At the TASK level, an N vacancy with added O near the interface of Si₃N₄ on the polar faces of GaN (Si₃N₄/GaN interface 1, gallium-polar (0001) orientation of the GaN, 1.4 Å into the GaN) (remark: one site in one model; shallow levels aren't counted) shows a thermodynamically stable charge state for all Fermi levels in the GaN gap of 1 e.